Simulation summary

Crystal	Space group	Theory	Atomic volume [A^3/atom]
HfAu2	I4/mmm, no. 139	GGA-PBEsol	18.0
MgS2	Pa-3, no. 205	GGA-PBEsol	18.6